Computed values

formula, space group, case, theory, remark, result
"SiHMe3 adsorbed on fluorinated monoclinic HfO2(001), with 7.6 bridging F per nm²", -, "coverage 0.95 × 10¹⁴ cm⁻², molecular state", r2SCAN+rVV10, "one of several forms of this termination; the surface is metastable, as it has a lower form", minimum H-Hf distance between adsorbate H and surface Hf 2.11 Å; largest Δd(Si-H) on adsorption 0.025 Å; largest Δd(Si-C) on adsorption -0.014 Å
SiH₄ on the unhydroxylated clean wz-ZnO(101̄0) surface, -, "coverage 0.75 × 10¹⁴ cm⁻², molecular state", ωB97M-V//r2SCAN+rVV10, "not checked against measurements; at best metastable, as a reacted form is lower in r2SCAN+rVV10", adsorption energy (negative if bound) -0.50 eV
wet-etch step in which liquid water breaks the Si-C bond of Si(OH)₃-C(SiH₃)₃ (cluster model for SiC or SiCO), -, "extra explicit H2O: 3, medium: pure water, path: associative, not the lowest found", PBE0-D3(BJ)/SMD//B3LYP-D4, this method missed its lab check, "free energy of activation ΔG_act (25 °C, max. rise from reactants or any prior minimum) 120.2 kJ mol⁻¹"
hexagonal gallium mononitride (GaN), #186, "B4 phase, fixed isotropic pressure 8 GPa, tensile axis [21̄1̄0], all other stresses relaxed, hydrostatic state as the reference for stress and strain", DFT-r2SCAN, -, minimum eigenvalue of the acoustic tensor at 20% tensile strain 20.4 GPa
fcc copper (110) surface with one adsorbed fluorine atom per cell, -, in-plane cell area 108 Å², PBEsol + Boltzmann transport, the same calculation in r2SCAN missed its lab check, "drift-momentum loss fraction 1 − p on electron scattering (specular = 0) 0.192; resistivity increase due to surface scattering times film thickness, per surface, for thick films, averaged over the direction of current flow 2.51 μΩ cm nm; thickness-normalized surface resistivity contribution, Δρ·t per surface, thick film, [11̄0] current direction 1.73 μΩ cm nm; thickness-normalized surface resistivity contribution, Δρ·t per surface, thick film, [001] current direction 3.30 μΩ cm nm; per-defect diffuse scattering cross section 8.6 Å²; added resistivity × thickness versus the clean surface, scaled to one defect per nm² 1.13 μΩ cm nm"
Ru(0001): cyclo[C(CH₂CH₃)CH₂CH₂CH₂CH]* → cyclo[C(CH₂CH₃)CH₂CH₂CHCH]* + H*, -, -, optB88-vdW//rev-vdW-DF2, not checked against measurements, reaction energy for separately adsorbed reactants and products -0.40 eV
amorphous indium zinc oxide with an atomic In:Zn ratio of 1:2, -, "O atom (bonded to 1 In and 3 Zn; 3.40 Å from the defect) at interstitial H (charge +1; as a hydroxyl; nearest metals Zn at 2.4 Å, Zn at 2.6 Å, Zn at 2.6 Å, Zn at 2.6 Å and Zn at 2.7 Å)", DFT-r2SCAN, "not checked against measurements; a learned potential made the glass; the structure isn't a minimum in HSE06; without the cell's charged background, about 0.2 eV higher per unit of positive charge; with the core hole its sign may differ", "O 1s binding energy shift in the initial-state approximation, relative to the O mean in the pristine film 0.31 eV; O 1s binding energy shift in the initial-state approximation, relative to the same atom without the defect -0.13 eV"
free-standing (01-11) film of 6 cation layers cut from hexagonal (P-3m1) La2O3, -, "hkl for a 3.9 × 3.9 × 6.1 Å cell, 2×1 in-plane cell, +3 H₂O per face per 55 Å²", r2SCAN+rVV10, not checked against measurements; sensitive to the arrangement of H, "magnitude of the vacuum-level step across the film 0.00 eV; Δ(E_vac − E_VBM) relative to the bare film (bulk VBM, mean of the two faces) 0.25 eV"
bare Mo(110), -, "reaction [C4H9S]* + MoCp2H2 → H* + [C4H9S]MoH(C5H5)2 (MoCp2H2 = bis(cyclopentadienyl)dihydridomolybdenum) at a full inhibitor layer of butanethiol (bound by BuSH → C4H9S* + ½ H2; 5.9 per nm²), 1.54 nm² cell, gas at 10 Pa", transition-state theory on rev-vdW-DF2//r2SCAN+rVV10, "not checked against measurements; a higher saddle may lie on the way; from a constrained structure, not a true saddle; other bonds change too; the top may be a constrained point on the way into the layer; with estimated vibrations", "log10 of the net rate per site in s⁻¹ at 150 °C, ignoring competing reactions -59.5; log10 of the net rate per site in s⁻¹ at 250 °C, ignoring competing reactions -48.3; log10 of the net rate per site in s⁻¹ at 350 °C, ignoring competing reactions -40.8"
cubic zinc telluride, -, interstitial Mo, r2SCAN+rVV10 with HSE06 band edges, "a lower state may be missing; spin-orbit coupling matters here, and is left out; less sure for a partly filled d or f shell; a charge may not be stable; an unsure finite-size correction", E(2+/3+) - E_VBM 0.17 eV; E_CBM - E(2+/3+) 2.15 eV
amorphous InGaZnO4 of low density (5.53 g/cm³), -, "Zn atom (bonded to 4 O; 3.54 Å from the defect) at an O vacancy (charge 0; the missing O was bonded to 1 In, 1 Ga and 1 Zn; nearest metals Zn at 2.2 Å, In at 2.2 Å, Ga at 2.6 Å, Zn at 3.2 Å and Zn at 3.3 Å)", HSE06 on r2SCAN geometries, such values missed their lab check; a learned potential made the glass; it may ionize in a larger cell, ⁶⁷Zn NQCC (C_Q) 29.7 MHz
the aqueous cleavage of the Si-N bond of SiF3-NHSiH3 (a cluster model of silicon nitride) by water (helped by F⁻), -, "3 further explicit waters, etchant at 1 mol/L, associative path", DLPNO-CCSD(T)/CBS//B3LYP-D4 plus ωB97M-V/SMD solvation, this method missed its lab check, "Gibbs energy ΔG at 25 °C of the third intermediate (an adduct) referenced to infinitely separated reactants -48.2 kJ mol⁻¹; ΔG‡ of TS4 (Si–F bond scission) measured from the separated reactants at 25 °C 26.9 kJ mol⁻¹; free energy of the adduct INT4 relative to the isolated reactants at 25 °C -11.1 kJ mol⁻¹; Gibbs energy of the fifth transition state relative to the separated reactants (Si-O forms, 25 °C) 9.2 kJ/mol; relative Gibbs energy of intermediate 5 (adduct, 25 °C, separated reactants = 0) -9.6 kJ mol⁻¹; Gibbs energy of the sixth transition state relative to the separated reactants (Si-N breaks and H transfer, 25 °C) -0.8 kJ/mol"
bare (100) face of TiN, -, "reaction Ru(EtCp)2 → C14H17Ru* + H* (by C-H scission, on the surface's metal atoms; Ru(EtCp)2 = bis(ethylcyclopentadienyl)ruthenium) at a full inhibitor layer of acetylacetone (enol) (bound by Hacac → C5H7O2* + ½ H2; 3.4 per nm²), less one molecule per cell,, 10 Pa gas pressure, 1.78 nm² cell", transition-state theory on r2SCAN+rVV10, "not checked against measurements; a product has no bond to the surface, and might desorb; assumes that the H is carried off; its electronic state is in doubt; with estimated vibrations", "log10 of the net rate per site in s⁻¹ at 150 °C, ignoring competing reactions -15.3; log10 of the net rate per site in s⁻¹ at 250 °C, ignoring competing reactions -12.5; log10 of the net rate per site in s⁻¹ at 350 °C, ignoring competing reactions -10.6"
cubic aluminium antimonide (AlSb), #216, "antiphase domain boundary on (110), p = 2×10²⁰ cm⁻³", DFT-r2SCAN, -, dilatation normal to the fault plane 0.042 Å
Sc-doped wurtzite AlN with Sc on 20.8% of cation sites, -, "zero stress, one Al₃₈Sc₁₀N₄₈ special quasirandom structure (SQS), single-domain", DFT-r2SCAN, -, "e33 1.99 C/m²; e31 -0.67 C/m²; e15 -0.28 C/m²; e31,f -1.57 C/m²"
α-cristobalite SiO2(101) with 4.9 single silanols per nm², -, "surface O atom (bonded to Si, and to Hf of the adsorbate; 0.3 Å below the adsorbate-free surface's top heavy atom) beside the adsorbed product of the step Hf-O-H* + SiH3(NiPr2) → Hf-O-SiH3* + HNiPr2 (earlier: HfCl4 binds at O-H and loses Cl as HCl, then H2O replaces the grafted group's Cl with OH, releasing HCl (three times)), coverage 0.61 per nm²", r2SCAN on r2SCAN+rVV10 geometries, the product may have lower forms, "O Bader charge (ground state) -1.45 e; Bader charge on O in the core-hole state, including the charge of the hole -0.82 e"
Σ19 (32-50)[0001] symmetric tilt grain boundary in hcp Zr, -, -, DFT-r2SCAN, r2SCAN puts another bulk phase lower; a lower structure may exist; may depend on the cell's size, distance from the center of the largest interstitial hole to the nearest nucleus 2.31 Å
TiN(001)/amorphous HfO₂/TiN(001) with an excess of 5.2 O atoms nm⁻², -, O atom (bonded to 4 Hf at 2.03 to 2.54 Å; 0.2 Å from the defect's centre; 4.2 Å into the amorphous HfO2 from the electrode's outer plane) at an O vacancy (4.2 Å into the amorphous HfO2 from the electrode's outer plane) in a stack, r2SCAN ΔSCF, "atoms' shifts narrowly missed their lab check; one small model of the interface; the stack has a lower, rebuilt form; includes a wider rearrangement of the stack; atoms move off their sites; the defect has rebonded away from its first site", O 1s binding energy shift with respect to the same atom without the defect 0.31 eV
alpha-Al2O3, R-3c, interstitial Mg, DD-RSH-CAM, a lower state may be missing; this method missed its lab check on levels, "ZPL energy for hole capture by the +1 charge state 8.95 eV; relaxation energy E_rel (hole capture, initial charge +1) 2.68 eV; average phonon energy ⟨ħω⟩ for hole trapping at a defect of charge +1 67 meV; lower-bound Huang-Rhys factor for capture of a hole by the defect with charge +1 39.8; classical activation barrier to radiationless hole capture at a centre of charge +1 3.66 eV; luminescence band maximum for radiative capture of a hole by the defect with charge +1 6.27 eV"
titanium vacancy on the (130)-oriented surface of C49-structured TiSi₂ terminated by both Si and Ti atoms, -, "bulk-truncated surface, most stable termination", RPBE, not checked against measurements; its lowest form is Si vacancy plus Ti vacancy plus Si adatom; uses lower magnetic states in which it wasn't relaxed; this ideal face wouldn't be stable in equilibrium, effective energy of formation at 300 °C with respect to the bulk stoichiometric crystal 0.20 eV
tetragonal Pt₂CuAl, #123, at the r2SCAN equilibrium geometry, DFT-HSE06, -, average carrier speed at the Fermi level 9.45 ×10⁵ m/s
"SiF2 adsorbed on bare Si(100), with buckled dimers (p(2×2))", -, "coverage 0.85 per nm², intact", r2SCAN+rVV10, -, adsorption-induced vacuum level shift 0.18 eV
H-passivated 4H-SiC(0001) with one H per top-layer Si atom, -, "loss peak (mostly the Si-H stretch of SiH bonded to three C) in the infrared difference spectrum (after less before, reacting groups only, field normal to the surface, 20 cm-1 line width) of the step Si-H* + HfCl4 → Si-HfCl3* + HCl, cell covering 1.0 square nanometres", r2SCAN+rVV10, not checked against measurements; the product may have lower forms, "lost infrared intensity, normalised to one cell and quoted for a single line of matching height 80 km/mol"
amorphous In-Ga-Zn-O (In:Ga:Zn = 5:1:3), -, "O atom (bonded to 3 In and 1 Zn at 2.08 to 2.15 Å), pristine structure from quench run 4", HSE06 on r2SCAN geometries, such values missed their lab check; a learned potential made the glass, C_Q(¹⁷O) 1.86 MHz
clean Co(0001), -, "surface Co atom (bonded to 9 Co, and to N of the adsorbate; 0.2 Å above the adsorbate-free surface's top heavy atom; one of 2 alike) beside the adsorbed product of the step SiMe3* → SiMe2* + Me* (earlier: SiMe3(NMe2) dissociates at its bond to NMe2), at a coverage of 1.19/nm²", RPBE ΔSCF on r2SCAN+rVV10 geometries, "its lab check passed, but had no case like this; the product may have lower forms; about the mean of a spin-split line", Co 2p3/2 core-level shift with respect to the substrate line -0.11 eV
β-Si₃N₄(0001) slab capped with 6.0 NH₂/nm² and 6.0 NH/nm², -, "etch step (*N)SiF3 + MeOH(g) → *NH + SiF3(OCH3)(g) (MeOH breaking the last Si-N back bond; once the site has reacted with 2 HF; the site also has a dative bond), computational cell spanning 1.50 nm² in the surface plane", rev-vdW-DF2//r2SCAN+rVV10, r2SCAN+rVV10 missed its lab check on barriers; the reference surface relaxed to a lower form, Ea (from the adsorbed state) 0.91 eV; saddle-point energy relative to the separated-reactant asymptote 0.38 eV; reverse barrier from the adsorbed products 1.33 eV
solid In2(OtBu)6, -, "molecular crystal, space group P-1, 1 formula unit per primitive cell, an ordered model of a disordered crystal", r2SCAN+rVV10//rev-vdW-DF2, the same calculation in rev-vdW-DF2 missed its lab check on differences between like compounds; melting and decomposition are ignored; a very soft mode may overstate the entropy and pressure, log₁₀[p_vap(25 °C)/Pa] -6.5; log₁₀[p_vap(125 °C)/Pa] 0.0; log₁₀[p_vap(175 °C)/Pa] 2.1; log₁₀[p_vap(225 °C)/Pa] 3.8; solid–vapour equilibrium temperature at 1 Torr 449 K
V_O in a-In-Ga-Zn-O (In:Ga:Zn = 3:2:1), -, "174-atom cell, configuration 1", r2SCAN + transition-state theory, a learned potential made the glass; not checked against measurements, "Ea from an Arrhenius fit of the defect diffusivity over 100–400 °C, charge state +2 1.15 eV; log10 of the frequency factor D0 for diffusion in cm²/s, charge +2, 100–400 °C -1.4"
one Sn atom on free-standing monolayer h-BN with a single N vacancy, -, at the transition state for passing through, r2SCAN+rVV10, -, ΔE_def(sheet) 7.86 eV
single Li impurity atom in a borosilicate glass of composition four B to 15 Si, -, "0 charge state, average over supercells", HSE06 on r2SCAN geometries, not checked against measurements; the glass is a bond-switching model; charge or spin leaves the guest in some cells; a lower path may be missing; an electronic state is unsure, ΔE‡ for 10 Å migration from the lowest-energy site 1.22 eV
B at the coincidence interface of Mo(110) with β-Si3N4(0001), -, "one solute atom per 1.05 nm², matched at 15:2 surface cells, rotated by 19.5°, Si3N4 strained by 3.6% and 1.5%", RPBE, "not checked against measurements; an idealized interface, with no sites tried inside the Si3N4", "minimum segregation energy over all sites, relative to an interstitial site in bulk Mo (negative if bound) -1.39 eV"
bare FeB-type TiSi(010) with an atomically flat surface, -, primitive surface mesh, PBEsol + Boltzmann transport, the same calculation in r2SCAN missed its lab check on pure metals, "drift-momentum loss fraction 1 − p on electron scattering (specular = 0) 0.373; resistivity increase due to surface scattering times film thickness, per surface, for thick films, averaged over the direction of current flow 22.14 μΩ cm nm; thickness-normalized surface resistivity contribution, Δρ·t per surface, thick film, [001] current direction 26.19 μΩ cm nm; thickness-normalized surface resistivity contribution, Δρ·t per surface, thick film, [100] current direction 18.12 μΩ cm nm; fraction of drift momentum lost in electron scattering, 1 - p, before relaxation (0 if specular) 0.365; Δρ·d per surface, thick-film limit, p = 0 59.31 μΩ cm nm"